formula; symmetry; system; theory; maximum distance from As to its first-shell neighbors [Å]; mean strain normal to the load axis [%]
B4AlSb3As2; Imm2; +2.25% uniaxial strain along [001]; DFT-r2SCAN; 2.208; -0.463